Computed values

Calculations on a random O atom in InGaZnO₄ in a low-density amorphous state at 4.75 g/cm³ (non-defective) with r2SCAN with half a core hole (remark: such values missed their lab check; a learned potential made the glass) yield an arithmetic mean of the oxygen K-edge onsets of 32 sites (defined at 0.25 Mb, 1 eV spectral broadening, energy axis calibrated with the measured ZnO peak) of 531.84 eV, a lowest O K-edge XAS onset energy among 32 sites (at a cross section of 0.25 Mb, broadened by 1 eV, aligned to the experimental ZnO peak) of 531.04 eV, an O K-edge XANES onset energy (maximum across 32 sites, 0.25 Mb cross-section criterion, 1 eV broadening, energy scale aligned with the measured ZnO peak) of 532.85 eV, a standard deviation (1σ) of the O K-edge absorption onset over 32 sites of 0.53 eV, a mean O K-edge onset energy of the 4 sites coordinated by 2 Ga and 1 Zn (at a cross section of 0.25 Mb, 1 eV broadening, aligned to the experimental ZnO peak) of 532.64 eV and a mean O K-edge onset energy of the 5 sites coordinated by 2 In and 1 Ga (at a cross section of 0.25 Mb, 1 eV broadening, aligned to the experimental ZnO peak) of 531.52 eV.